First-principles data

α-cristobalite SiO2 cut along the (101) plane and hydroxylated to 4.9 Q³ Si–OH groups per nm², etch step (*O)Si(CH3)3 + HF(g) + NH3(g) → *OH + NH3(g) + SiF(CH3)3(g) (HF breaking the last Si-O back bond, with NH3 as the proton's relay), computational cell spanning 1.63 nm² in the surface plane; HSE06-D3(BJ)//r²SCAN+rVV10 with a ωB97M-V cluster correction (remark: not checked against measurements); ΔE_ads of the co-adsorbed reactant pair (negative if favorable) -1.55 eV